Compound  Space group  Case  Method  Remark  Result
ordered GaP$_{0.8}$As$_{0.2}$ (100) surface  Imm2, #44  3.9 Å film  PBE  -  mean distance to the nearest neighbour 2.323 Å; distance between the film's outermost nuclei 2.819 Å; shortest distance between two atoms 2.306 Å
CdCl2-type NiI2  R-3m  sheet, 1 layer  rev-vdW-DF2  not the ground state  mean distance to the nearest neighbour 2.721 Å; height between the outermost atoms 3.030 Å; lattice constant a 3.916 Å
cadmium manganese chloride (CdMnCl$_4$)  P2/m, #10  free-standing 2D crystal, 2 layers  rev-vdW-DF2  -  mean distance to the nearest neighbour 2.558 Å; height between the outermost atoms 8.754 Å; mean spacing of the layers 5.867 Å
Cd$_3$Zn$_2$S$_3$Se$_2$ (11-20) surface  R3m, #160  6.1 Å film  r²SCAN  -  mean distance to the nearest neighbour 2.403 Å; distance between the film's outermost nuclei 4.692 Å; shortest distance between two atoms 2.252 Å
α-Ga$_2$O$_3$ (0001) surface  -  4.5 Å film  PBEsol  -  mean distance to the nearest neighbour 1.827 Å; distance between the film's outermost nuclei 2.783 Å; shortest distance between two atoms 1.790 Å
tungsten molybdenum silicide (W$_2$MoSi$_6$)  C222, #21  (001) slab, 19.9 Å film  PBE  -  mean distance to the nearest neighbour 2.526 Å; distance between the film's outermost nuclei 17.81 Å; shortest distance between two atoms 2.439 Å
lanthanum palladium germanide (LaPd$_2$Ge$_2$)  I4/mmm, #139  (100) slab, 4.3 Å film  PBEsol  -  mean distance to the nearest neighbour 2.550 Å; distance between the film's outermost nuclei 2.635 Å; shortest distance between two atoms 2.473 Å
GaSbTe$_3$  R3m, #160  free-standing 2D crystal, 1 layer  PBE+D3(BJ)  -  mean distance to the nearest neighbour 2.888 Å; height between the outermost atoms 7.041 Å; lattice constant a 4.104 Å
lanthanum scandium telluride (LaScTe)  P4/nmm, #129  (100) slab, 6.7 Å film  PBE  -  mean distance to the nearest neighbour 3.117 Å; distance between the film's outermost nuclei 4.458 Å; shortest distance between two atoms 3.027 Å
Ti$_2$CN (11-20) surface  R-3m, #166  7.5 Å film  PBEsol  -  mean distance to the nearest neighbour 2.043 Å; distance between the film's outermost nuclei 6.066 Å; shortest distance between two atoms 1.982 Å
sodium cadmium antimonide (NaCdSb)  Pnma, #62  (010) slab, 7.1 Å film  r²SCAN  -  mean distance to the nearest neighbour 2.955 Å; distance between the film's outermost nuclei 5.229 Å; shortest distance between two atoms 2.818 Å
lead cadmium telluride (PbCdTe$_2$)  R-3m, #166  (11-20) slab, 6.6 Å film  PBEsol  -  mean distance to the nearest neighbour 2.916 Å; distance between the film's outermost nuclei 4.569 Å; shortest distance between two atoms 2.803 Å